formula; space group; system; functional; remark; result; experiment
ordered SnS1.5Te0.5; Ima2, orthorhombic; -; DFT (PBE); -; "unit-cell parameter a 7.895 Å; cell parameter along the b axis 10.77 Å; unit-cell parameter c 7.551 Å"; -
RuO2; P42/mnm; (100) surface, 6.7 Å film; DFT (PBEsol); -; "mean nearest-neighbour distance 1.907 Å; vertical distance between the film's topmost and bottommost nuclei 6.370 Å; shortest interatomic distance 1.894 Å"; -
Si3GeSn2; Cm, monoclinic; -; DFT (r2SCAN); -; density of states within about 0.2 eV of the Fermi energy 0.057 states/eV per atom; -
Heusler MnRh2Ge; Fm-3m; (110) surface, 8.5 Å film; DFT (r2SCAN); -; work function Φ 4.68 eV; -
ordered Zr0.25Ti0.75; Imm2, orthorhombic; -; WC; -; calculated band-gap energy 0.00 eV; Zr0.25Ti0.75 (alloy, α (hcp), P63/mmc): band gap = 0 eV (a metal, no gap)
Sn2GeSeTe2(11-20) slab; P3m1, trigonal; 4.3 Å thick layer; HSE06@PBE; -; E_vac − E_VBM 5.03 eV; -
GaAl5AsP5; Cm, monoclinic; -; DFT (PBE); -; calculated band-gap energy 0.00 eV; -
PtCuAl3; P3m1; (11-20) surface, 6.4 Å film; DFT (PBE); -; "mean nearest-neighbour distance 2.502 Å; vertical distance between the film's topmost and bottommost nuclei 4.426 Å; shortest interatomic distance 2.463 Å"; -
In2TeSe; -; sheet; LAK; -; calculated band-gap energy 2.01 eV; -
InGa2Al3P6; Cm, monoclinic; -; hybrid DFT (HSE06); doubtful: it includes the strain energy of another functional's geometry; alloy formation enthalpy from the R3m parent compounds GaAlP2 and InAlP2 -1.855 meV atom⁻¹; -
HfSSe; R3m, rhombohedral; -; DFT (PBE); -; "unit-cell parameter a 7.500 Å; unit-cell parameter c 18.29 Å"; -
GeSb2Te4 (GST-124); R3m, rhombohedral; two-dimensional crystal, 1-layer; rev-vdW-DF2; doubtful; E_vac − E_VBM 4.76 eV; -